Simulation summary

When TiZrCd4O8 (P222_1) is calculated with r2SCAN, the Zr–neighbour distance averaged over the 6 closest atoms is 2.108 Å.

We ran r2SCAN on Mo4V2TiZrN8 (C2/m) and found that its Zr–neighbour distance averaged over the 6 closest atoms is 2.238 Å and its Ti–neighbour distance averaged over the 6 closest atoms is 2.183 Å.

When HfMoZr2Se8 (C2/m) is calculated with r2SCAN+rVV10, the Zr–neighbour distance averaged over the 6 closest atoms is 2.678 Å.

When ZrSSe (Cm) is calculated with HSE06+D3, the Zr–neighbour distance averaged over the 6 closest atoms is 2.620 Å.

When ordered Hf0.5Zr0.5Cl4 (P2) is calculated with r2SCAN+D3(BJ), the Zr–neighbour distance averaged over the 6 closest atoms is 2.498 Å and the Hf–neighbour distance averaged over the 6 closest atoms is 2.468 Å.

When Zr5HfPb2O14 (Pm) is calculated with r2SCAN, the Zr–neighbour distance averaged over the 6 closest atoms is 2.115 Å and the Hf–neighbour distance averaged over the 6 closest atoms is 2.100 Å.

We ran r2SCAN on ZrTiO4 (Pmc21) and found that its Zr–neighbour distance averaged over the 6 closest atoms is 2.092 Å.